According to optB88-vdW//rev-vdW-DF2, the reaction Al(C2H5)2(Cp)* → Al(C2H5)(Cp)* + C2H5* on Al-terminated Al3Ti(110) (remark: this method puts whole depositions too far uphill) has a reaction energy relative to isolated adsorbed species, without coadsorbate interactions of -0.35 eV. According to rev-vdW-DF2, the reaction 3 Mo(PF3)6(g) + 1/3 Si3H8(g) → Mo3Si(s) + 18 PF3(g) + 4/3 H2(g) (remark: this method missed its lab check, putting depositions too far uphill) has an electronic energy change of the reaction, ΔE of 7.67 eV, a Δ_rG at 200 °C, p_i = 1 bar for every gas of -5.99 eV, a Δ_rG at 300 °C, p_i = 1 bar for every gas of -8.55 eV and a Δ_rG at 400 °C, p_i = 1 bar for every gas of -11.07 eV. According to transition-state theory on HSE06-D3(BJ)//r²SCAN+rVV10, the reaction O-H* + HfI4 → O-HfI3* + HI on model SiOCH: methylated a-SiO2, 2.8 Si-CH3 nm⁻², 1.4 OH nm⁻² (1.45 nm² cell, gas at 10 Pa) (remark: r2SCAN+rVV10 missed its lab check on sticking probabilities; one patch of a glass that a learned potential made; the slab may have a lower form) has a log10 of the net rate per site in s⁻¹ at 150 °C, ignoring competing reactions of 4.0, a log10 of the net rate per site in s⁻¹ at 250 °C, ignoring competing reactions of 3.9, a log10 of the net rate per site in s⁻¹ at 350 °C, ignoring competing reactions of 3.7 and a log10 of the net rate per site in s⁻¹ at 450 °C, ignoring competing reactions of 3.3. According to ωB97M-V//ωB97X-D3(BJ), gaseous Ag(PMe3) (name: (trimethylphosphine)silver) has an Ag 5s contribution to the orbital occupied by the extra electron in the fragmented anion of 97 % and a root-mean-square (RMS) radius of the attached electron's orbital in the fragmented anion of 2.3 Å.